Computed values

GGA-PBEsol run on VCrGeC (#164), (01-12) face, non-spin-polarized finished: work function = 4.05 eV